Simulation summary

According to PBEsol on rescaled r2SCAN geometries, one nitrogen atom introduced into the amorphous Ru50Ta50 structure (averaged over structural models, ZPE neglected) (remark: not checked against measurements; for H in metallic glasses such barriers are mostly above the measured ones; a learned potential made the glass) has an activation energy for permeation per atom relative to N2 gas of -0.36 eV and an activation barrier for diffusion of 1.73 eV. At the r2SCAN+rVV10 level, AlN (wurtzite), Zn content 8.33% and Sn content 8.33% of cation sites (cell and ions relaxed to zero stress, one Al40Zn4Sn4N48 SQS cell, single ferroelectric domain) (remark: this method missed its lab check) shows a piezoelectric charge constant d33 of 5.9 pm/V, a piezoelectric charge constant d31 of -2.5 pm/V, a piezoelectric charge constant d15 of -3.4 pm/V and a d33,f piezo coefficient of a clamped thin film (c-axis direction) of 4.42 pm/V. At the optB88-vdW//rev-vdW-DF2 level, CH3CH2C on the Si/Ti-terminated C54 TiSi2(131) surface (a < b < c setting) (remark: the same calculation in rev-vdW-DF2 missed its lab check) shows an E_form using CH4 gas and H2 gas as references of 1.72 eV. At the ωB97M-V//ωB97X-D3(BJ) level, the gas-phase dissociative electron attachment e⁻ + Pd(PF3) → Pd⁻ + PF3 (remark: not checked against measurements) shows a thermodynamic threshold (T = 0 K) of 1.50 eV.